Calculated properties

compound, symmetry, system, theory, result, observed
Pb5Rh3Cs, "P6/mmm, no. 191", (0001) surface plane, DFT (PBE), E_vac − E_F 1.81 eV, -
Cu5Cs3O4, "C2/m, no. 12", (100) surface plane, r2SCAN+rVV10, ionization potential 1.95 eV, -
Ga displaced from its lattice site in GaP at +1.5% strain, -, -, VASP (LDA), minimum kinetic energy an atom needs to be displaced from its lattice site 8.94 eV; Frenkel pair formation energy 5.44 eV; return barrier E_b 0.365 eV; pair relaxation volume 0.402 Å3, -
Co2CaSi2, "I4/mmm, no. 139", -, DFT (PBE), total magnetic moment per atom 0.00 μB per atom, -
ZrSb, Cmcm, -, r2SCAN meta-GGA, atomic volume 23.8 A^3/atom, -
Ga2MgO4, "R3m, no. 160", -, r2SCAN meta-GGA, calculated density 5.28 g/cc; E_compound − E_competing phases 33 meV/atom; cohesive energy (E_coh) 5.04 eV atom⁻¹, "Ga2MgO4 (spinel, Fd-3m): density = 5.298 g/cm³ (X-ray density)"
zincblende ZnO, -, -, r2SCAN+rVV10, total magnetic moment per atom 0.00 μB per atom, "ZnO (P63mc): saturation moment per atom = 0.0045 μB (298 K, defect-induced magnetism, 480 nm thick film, maximum versus thickness; bulk is diamagnetic, SQUID magnetometry)"
GaAs doped to 10^20.18 cm⁻³ with beryllium and grown at 900 °C with the anion chemical potential a fraction 0.5 of the way from the anion-poor to the anion-rich limit, -, -, VASP (PBEsol), log₁₀ of the valence-band hole concentration in cm⁻³ 20.18; acceptor ionization energy 0.0202 eV; supersaturation of the dopant -0.378 eV, -